{"compound": "Cs3ErY2Te6", "space_group": "C2/m", "method": "r2SCAN+rVV10 shifted to the HSE06 gap", "refractive index at long wavelengths": 2.45, "electronic permittivity": 6.02, "refractive index at 589 nm": 2.72, "birefringence at long wavelengths": 0.098, "birefringence at 589 nm": 0.181, "onset of direct absorption at 1 per μm [eV]": 2.86}
{"compound": "Pt(NH₃)₂(OH)Cl·H₂O", "space_group": "P2₁/c, no. 14", "method": "r2SCAN", "r2SCAN gap without the coupling [eV]": 3.28}
{"compound": "Sc2HfZr", "space_group": "R3m", "method": "r2SCAN", "field gradient Vzz (Hf) [×10²¹ V/m²]": 15.6, "field gradient's asymmetry (Hf)": 0.00, "quadrupole coupling size (Hf) [MHz]": 1268, "highest NQR line (Hf) [MHz]": 272, "field gradient Vzz (Zr) [×10²¹ V/m²]": 2.99, "field gradient's asymmetry (Zr)": 0.00}
{"compound": "F₆HgK₂Zn", "space_group": "Fm3̄m, no. 225", "method": "r2SCAN", "volume [Å³/atom]": 16}